Computed values

- K2ZnSnBi2 (P3m1): DFT-HSE06 calculated band-gap energy 0.0 eV
- AlIn3GeO8 (Cm), on the lattice of AlGa3GeO8: DD-r2SCANH calculated band-gap energy 4.9 eV